Calculated properties

compound  case  functional  remark  initial-state O 1s binding-energy shift (relative to its element's mean in the defect-free film) [eV]  initial-state O 1s binding-energy shift (relative to the same atom without the defect) [eV]
amorphous multicomponent oxide with In, Ga and Zn cations in a mole ratio of 1:3:6  O atom (bonded to 1 Ga and 2 Zn; 3.01 Å from the defect) at an O vacancy (charge +2; the missing O was bonded to 1 Ga and 3 Zn; nearest metals Zn at 2.3 Å, Zn at 2.5 Å, Zn at 2.6 Å, Ga at 2.8 Å and Zn at 3.2 Å)  r²SCAN  not checked against measurements; a learned potential made the glass; includes a lasting rearrangement of the glass; without the cell's charged background, about 0.2 eV higher per unit of positive charge; with the core hole its sign may differ  -0.17  0.09